Calculated properties

cubic Rh$_{6}$IrSc (space group #225), neutral Sc monovacancy, 32-atom cell, from the pure elements; GGA-PBEsol; formation enthalpy 4.22 eV